r2SCAN+D3(BJ) run on HfZrS4 (space group C2/m, #12), freestanding sheet, 1-layer-thick film finished: energy of cleavage = 0.33 J m⁻²
PBE run on MgCoO2 (space group Pmn21, #31), (1 0 0) facet, d_slab = 4.9 Å (remark: not the ground state) finished: average nearest-neighbor distance ⟨dNN⟩ = 1.897 Å, slab thickness d between the centres of the outermost atoms = 3.327 Å, shortest interatomic distance = 1.851 Å
PBE run on MgCdS2 (space group R-3m, #166), (11-20) facet, d_slab = 11.4 Å finished: electron affinity χ = 4.33 eV
PBEsol run on MnP-type CrP (space group Pnma, #62), (1 0 0) facet, d_slab = 7.9 Å (remark: doubtful) finished: average nearest-neighbor distance ⟨dNN⟩ = 2.288 Å, slab thickness d between the centres of the outermost atoms = 7.021 Å, shortest interatomic distance = 2.248 Å
PBE run on LuZrAu4 (space group C2/m, #12), (1 0 0) facet, d_slab = 4.4 Å finished: E_vac − EF = 4.71 eV
PBEsol+D3(BJ) run on tellurantimony (Sb2Te3), neutral vacancy on the Te sublattice (VTe) (3-fold site), (0001) biaxial strain ε = +3%, 35-atom cell, Te-rich limit (remark: doubtful: it includes the strain energy of another functional's geometry) finished: E_form = 2.13 eV
PBE run on MgAgAs-type LuAuSn, (1 1 0) facet, d_slab = 7.1 Å finished: specific surface energy = 1.18 J m⁻²
r2SCAN run on Pt3Hg (space group Pm-3m), (111) surface, 11.6 Å film finished: specific surface energy = 1.13 J m⁻²